DFT results

crystal & space group & system & functional & remark & result & experiment \\
\hline
AsBiHg$_{3}$Na$_{2}$Rb & P3m1 & - & PET-MAD-S 1.6 (machine-learned potential) & - & c$_{11}$ 26.36 GPa; c$_{12}$ 20.74 GPa; c$_{13}$ 14.89 GPa; c$_{33}$ 25.37 GPa; c$_{44}$ -5.60 GPa & - \\
Pt12In2AlGa intermetallic & I4/mmm & - & SevenNet-l3i5 (machine-learned potential) & - & c$_{44}$ 63.29 GPa; Poisson's ratio (Hill) 0.377; polycrystalline longitudinal sound velocity 4.072 km/s; transverse acoustic velocity v$_{T}$ in polycrystalline form 1.811 km/s; θ$_{D}$^el 241.8 K & - \\
La2Fe2SiGe3 & P-1 & - & r²SCAN+rVV10 & doubtful: it includes the strain energy of another functional's geometry & heat of formation -0.47 eV per atom & - \\
Co$_{3}$FePd & P-1 & +1% uniaxial strain along [010] & r²SCAN & - & density of electronic states g(E) within roughly 0.4 eV on either side of the Fermi level 0.793 states/eV per atom; spin polarisation near the Fermi level -68.63 %; maximum atom-resolved spin moment 2.971 Bohr magnetons & - \\
cinnabar-type HgSe & P3221 & +2.4% shear strain between [11-20] and [1-100] & DD-r²SCANH & - & calculated smallest valence-to-conduction band gap at the same k-point 1.473 eV; median of the energy distribution of optical transitions 4.214 eV & unstrained HgSe (F-43m): band gap 0.0 eV (zero-gap material) \\
RuPdGe2Si2 & R-3m & on the lattice of RuNiGe2Si2 & r²SCAN+rVV10 & - & density of electronic states g(E) within roughly 0.2 eV on either side of the Fermi level 0.339 states/eV per atom & - \\
Bi$_{2}$O$_{6}$ScTi & R3 & - & optPBE-vdW & - & density of electronic states g(E) within roughly 0.2 eV on either side of the Fermi level 0.264 states/eV per atom & - \\
NO$_{3}$Y$_{4}$ & Pm-3m & - & HSE & - & calculated electronic band gap 0.00 eV & - \\
Al$_{2}$NiTi$_{2}$ & R3m & - & EV93 & - & density of electronic states g(E) within roughly 0.2 eV on either side of the Fermi level 0.809 states/eV per atom & - \\
Fe$_{9}$Pt & P-6m2 & on the lattice of Ru9Pt & WC & - & density of electronic states g(E) within roughly 0.2 eV on either side of the Fermi level 1.446 states/eV per atom; spin polarisation near the Fermi level -75.00 %; maximum atom-resolved spin moment 2.804 Bohr magnetons & - \\
Mn3Co3Ni & I4mm & - & GGA-PBEsol & not the ground state; doubtful & net magnetization 0.02 μ_B/atom & - \\
F & P2$_{1}$/c & - & GW (G₀W₀@HSE06) & - & calculated smallest valence-to-conduction band gap at the same k-point 11.26 eV & - \\
Sb4SeTe5 & Imm2 & - & GGA-PBEsol & - & heat of formation -0.01 eV per atom & - \\
Cl$_{6}$IrLiTl & P312 & - & GGA-PBEsol & - & heat of formation -0.93 eV per atom & - \\
La4BiS7 & P-4m2 & at 2 GPa & OFR2 & - & density of electronic states g(E) within roughly 0.4 eV on either side of the Fermi level 0.216 states/eV per atom & - \\
AgCdSr$_{2}$ & P2$_{1}$/m & - & PET-OMat-S (machine-learned potential) & - & frequency of the lowest Γ-point optical mode (negative values denote imaginary frequencies) 44.90 cm-1 & - \\
CoCu$_{4}$Ni$_{3}$ & P-4m2 & - & LDA & - & heat of formation 0.07 eV per atom & - \\
CdNb$_{2}$Ti & P4$_{2}$/mmc & - & HSE & - & volume 18.0 A^3/atom & - \\
C$_{6}$H$_{12}$Se$_{2}$ & P-1 & at 1 GPa & HSE06+D3 & - & distance from C to its farthest first-shell neighbor 1.487 Å; volume change -9.223 % & - \\
As$_{5}$B$_{6}$Sb & Cm & +2% biaxial strain in the (001) plane & GGA-PBEsol & - & electron effective mass m* 0.29 m0 & - \\
CsIn3 & I-4m2 & -0.5% uniaxial strain along [001] & HSE & - & calculated smallest valence-to-conduction band gap at the same k-point 0.410 eV; E(ε) − E(0) 0.176 meV per atom; stress along the uniaxial loading direction (positive for tension) -0.270 GPa & - \\
Pt2Ni & Cmcm & on the lattice of Ir2Ni & GGA-PBEsol & - & net magnetization 0.38 μ_B/atom & - \\
H$_{16}$Na$_{2}$O$_{12}$S & P-1 & - & HSE06+D3 & - & cell length a 7.871 Å; b-axis length 8.064 Å; cell parameter along the c axis 8.215 Å; ρ 1.833 g/cm3; mean NN distance 1.145 Å; shortest Na–X distance (X in the first shell) 2.327 Å & - \\
Al$_{2}$MoNbTi & P-1 & +2% uniaxial strain along [001] & r²SCAN & - & density of electronic states g(E) within roughly 0.2 eV on either side of the Fermi level 0.730 states/eV per atom; E(ε) − E(0) 2.810 meV per atom; stress along the uniaxial loading direction (positive for tension) 2.712 GPa & - \\
Ag$_{2}$Ga$_{2}$La & I4/mmm & - & SG4 & - & heat of formation -0.45 eV per atom & - \\
N$_{8}$Sc$_{7}$Y & R-3m & - & HSE & - & calculated electronic band gap 0.89 eV & - \\
Ba2TlPCl2 & P-6m2 & +4.5% biaxial strain in the (0001) plane & MACE-MPA-0 (machine-learned potential) & - & volume 38.5 A^3/atom & - \\
F$_{3}$O$_{3}$TeTl$_{3}$ & R3 & - & AK13 & - & median of the energy distribution of optical transitions 8.476 eV & - \\
Ba2MnMoO6 & Fm-3m & at 10 GPa & PBEsol+SOC & - & net magnetization 0.40 μ_B/atom & - \\
Au$_{2}$CdGeTe$_{4}$ & Amm2 & - & GGA-PBEsol & - & heat of formation -0.04 eV per atom & - \\
Ga4NP3 & P3m1 & - & r²SCAN & - & cell length a 3.696 Å; cell parameter along the c axis 12.15 Å; ρ 4.457 g/cm3; mean NN distance 2.204 Å; shortest N–X distance (X in the first shell) 1.961 Å; distance from N to its farthest first-shell neighbor 2.197 Å & - \\
In$_{2}$Mg$_{2}$O$_{5}$ & P-3m1 & - & TM & doubtful: it includes the strain energy of another functional's geometry & heat of formation -2.05 eV per atom & - \\